Computed values

* YbPd(CO3)2 (P-1): r2SCAN meta-GGA net magnetic moment μ 0.00 Bohr magnetons per atom